Calculated properties

CsZnCrCl6 (space group P312) was studied in r²SCAN+U+rVV10, where its conduction-band effective mass equals 45.00 m₀.
LiAgPtCl6 (space group P-31c) was studied in r2SCAN, where its conduction-band effective mass equals 2.20 m₀.
Ba2Be2O(BO3)2 (space group P-6c2, #188) was studied in r2SCAN, where its conduction-band effective mass equals 0.56 m₀.
Within r²SCAN+rVV10, the magnesium aluminum bromide MgAl2Br8 (space group C2/c, #15) is found to have a conduction-band effective mass of 0.38 m₀.
Within r²SCAN+rVV10, CuInSnSe4 (space group Imma) is found to have a conduction-band effective mass of 0.12 m₀.
Within r2SCAN, CaZnOSe (space group Pca21, #29) is found to have a conduction-band effective mass of 0.26 m₀.
Within r²SCAN+rVV10, the cesium rubidium potassium bromide Cs2RbKBr4 (space group P2/m, #10) is found to have a conduction-band effective mass of 0.39 m₀.
Within r²SCAN+U+rVV10, the cesium manganese chloride Cs4Mn3Cl10 (space group I4/mmm, #139) is found to have a conduction-band effective mass of 1.20 m₀.
FeV(P2O7)2 (space group P1) was studied in r²SCAN+U, where its conduction-band effective mass equals 3.60 m₀.
CsNpVO6 (space group Imma) was studied in r2SCAN, where its conduction-band effective mass equals 0.85 m₀.
Ca2B2O5 (space group P-1, #2) was studied in r2SCAN, where its conduction-band effective mass equals 0.55 m₀.
the potassium magnesium indium chloride KMgInCl4 (space group P21/m, #11) was studied in r²SCAN+rVV10, where its conduction-band effective mass equals 0.96 m₀.